TiTa₂CN₂ (P6₃/mmc) by r2SCAN meta-GGA → shear modulus 225 GPa, Young's modulus 550 GPa
Ba₂Si₃O₈ (P2₁) by r2SCAN meta-GGA → shear modulus 35 GPa, Young's modulus 88 GPa